{"formula": "Ca1 Pb1 S2 Sn2 Te2", "sg": "Imma", "xc": "DFT (r2SCAN)", "remark": "doubtful: the cell and its end members may not have kept one structure", "energy of mixing from CaPbSn2Te4 and CaPbSn2S4 in the Imma structure [meV/atom]": 92.02}
{"formula": "Ca1 Pb1 S3 Sn2 Te1", "sg": "C2/m", "xc": "DFT (PBEsol)", "remark": "doubtful: the cell and its end members may not have kept one structure", "energy of mixing from CaPbSn2Te4 and CaPbSn2S4 in the Imma structure [meV/atom]": 79.29}